First-principles data

We ran GGA-PBEsol on orthorhombic Fe$_5$PtPdNi$_3$ (010) (#38) (film 7.2 angstroms in thickness) and found that its average nearest-neighbor distance is 2.454 Å, its film thickness t from the outermost nuclear positions is 5.810 Å and its shortest interatomic distance is 2.360 Å.
When a sheet of AsSeCl (C2/m) (2 layers) is calculated with DFT-LDA, the ionization potential is 6.2 eV.
When the neutral Au$_\text{Al}$ defect (5-fold site) in tetragonal La$_2$Pd$_4$AuAl$_3$ (#115) (40-site supercell) is calculated with r²SCAN, the density of states within about 0.4 eV of the Fermi energy is 0.558 states/eV per atom.
When the neutral V$_\text{Bi}$ defect (site 2 of 3) in monoclinic Bi$_3$SbSTe$_5$ (#8) (30-site supercell) is calculated with HSE06+D3(BJ) (remark: doubtful: the moment doesn't fit the electron count, so bands are partly filled on this k-mesh), the computed largest E$_g$ near the Fermi energy is 0.504 eV, the computed HOMO-LUMO gap is 0.000 eV, the total spin magnetic moment of the cell is 2 μ_B and the maximum atom-resolved spin moment is 0.305 μ_B.
When tetragonal AuCuIn$_2$Te$_4$ (#82) is calculated with GGA-PBEsol, the single-crystal elastic constant C33 is 65.39 GPa, the single-crystal elastic constant C44 is 25.41 GPa and the Poisson's ratio (Voigt–Reuss–Hill average) is 0.340.
We ran HSE on the La$_\text{Y}$ defect in tetragonal YAuO (#129) (1 in every 8 substituted) and found that its energy of substitution is 0.4 eV.
When orthorhombic Hg$_3$S$_2$Se (010) (#36) (film 10.9 angstroms in thickness) is calculated with BEEF-vdW, the computed E$_g$ is 0.6 eV.
When the neutral V$_\text{Ba}$ defect in tetragonal Ba$_2$Au$_4$AgSi$_3$ (#115) (30-site supercell) is calculated with HSE03, the density of states within about 0.4 eV of the Fermi energy is 0.376 states/eV per atom.
When W2Pd (P4/nmm) is calculated with GGA-PBEsol, the volume per atom is 15 Å^3/atom.
We ran GGA-PBEsol on Co substituting for Pt in PtNi3CuAl3 (P4mm) (1 in 4) and found that its density of states within about 0.4 eV of the Fermi energy is 0.468 states/eV per atom.
We ran r²SCAN+D3(BJ)-ATM on the As$_\text{Si}$ defect (5-fold site) in tetragonal SrCuSi$_3$ (#107) (1 in every 27 substituted) and found that its density of states within about 0.4 eV of the Fermi energy is 0.214 states/eV per atom.
When tetragonal YCu$_2$Si$_2$ (100) (#139) (film 7.9 angstroms in thickness) is calculated with r²SCAN, the surface energy σ is 1.8 J/m^2.